Simulation summary

ordered Ge0.25Si0.75 [P-4m2, No. 115] ((001)-plane biaxial strain: -1.5%) was studied in DFT (PBE), where its lowest optical phonon frequency at Γ (imaginary shown as negative) equals 121.4 cm^-1.
Si9C [Imm2] (+2.25% shear strain between [001] and [010]) was studied in DFT-LDA, where its mean density of states in a window of roughly ±0.2 eV centred on E_F equals 0.040 states/eV per atom.
Within DFT (PBEsol), AlInO6Sc2 [R3, No. 146] (at 6 GPa) (remark: without LO-TO splitting) is found to have a highest optical phonon frequency at Γ of 671 cm^-1.
AgLi2Pb [F-43m, No. 216] was studied in DFT (PBEsol), where its compression modulus equals 47 GPa.
Within r2SCAN meta-GGA, ordered Hf0.25Zr0.75O2 [C222, No. 21] (remark: doubtful) is found to have a direction-averaged hole mass m_h (harmonic mean) of 1.964 m_0.
Ga3LuO6 [R3, No. 146] was studied in DFT (PBEsol) (remark: doubtful: it includes the strain energy of another functional's geometry), where its ΔH_f equals -2.3 eV per atom.
ordered W0.25Mo0.75Te2 [Imm2, No. 44] was studied in optB88-vdW, where its ΔH_f equals -0.1 eV per atom.
Within DFT (PBE), La2O6TiZn [R-3, No. 148] (remark: without LO-TO splitting) is found to have a highest optical phonon frequency at Γ of 682 cm^-1.
Within DFT-LDA, Ni3Ru2Si10 [I4/mmm, No. 139] is found to have a ΔH_f of -0.4 eV per atom.
Within LDA (VWN), FeNi2Ge [P4/mmm] (remark: not the ground state) is found to have a mean density of states in a window of roughly ±0.2 eV centred on E_F of 0.857 states/eV per atom, a ⟨v_F⟩ of 1.801 10⁵ m/s, a near-E_F spin polarization of -72.07 % and a maximum local spin moment of 1.953 μB.
B2Co5Ta3 [P4/mbm, No. 127] was studied in DFT (PBE), where its net magnetization equals 0.0 μB per atom.
C4Pb3Zr [Pm, No. 6] (at 3 GPa) was studied in DFT (PBEsol), where its cell volume per atom equals 16 Å^3/atom.
GeReTi [P-62m, No. 189] (uniaxially strained by +2% along [11-20]) was studied in DFT (PBE) (remark: doubtful: the k-mesh, or the interpolation on it, may be too coarse), where its mean density of states in a window of roughly ±0.2 eV centred on E_F equals 0.238 states/eV per atom.
manganese monotelluride [Fm-3m, No. 225] was studied in DFT (PBEsol) (remark: not the ground state), where its length of lattice vector a equals 5.578 angstrom, its volumetric mass density equals 6.986 g/cm³ and its average nearest-neighbour interatomic distance equals 2.789 angstrom. Experimentally, MnTe (hexagonal, P63/mmc) has a density of 6 g/cm³ (298 K).
Within r2SCAN meta-GGA, CaLa2TiO6 [R-3] is found to have a ΔH_f of -3.6 eV per atom.
Al3AsGa3P5 [Pmm2, No. 25] (uniaxially strained by +1% along [100]) was studied in DFT-LDA, where its computed E_g^dir equals 1.422 eV.